First-principles data

At the derived from a calculation of effective masses (r²SCAN on HSE06+D3's structure, without spin-orbit coupling) level, HgIn2Se4 (C2/m) shows a mean in-plane m_e* (r²SCAN) of 0.10 m_e.

At the derived from a calculation of effective masses (r²SCAN on HSE06+D3's structure, without spin-orbit coupling) level, Cd3S2Br2 (R-3m) shows a mean in-plane m_e* (r²SCAN) of 0.28 m_e.

At the derived from a calculation of effective masses (r²SCAN on HSE06+D3's structure, without spin-orbit coupling) level, CdGaInS4 (R3m) shows a mean in-plane m_e* (r²SCAN) of 0.18 m_e.

According to r2SCAN, HgZnI4 (C2/c) has a mean in-plane m_e* (r²SCAN) of 0.29 m_e.